Simulation summary

With HSE06+D3(BJ), we obtain for Cl5 I1 P3 Rh3 (P31m, no. 157) an alloy formation enthalpy from the P3m1 parent compounds RhPCl2 and RhPI2 of 11.68 meV atom⁻¹.